| crystal | space group | case | theory | remark | solution energy at the highest saddle point, relative to bulk Cu [eV] |
|---|---|---|---|---|---|
| TaN | P-62m | Cu migration by the interstitial mechanism | optB86b-vdW on r2SCAN geometries | not checked against measurements; may not be converged with the cell's size | 8.98 |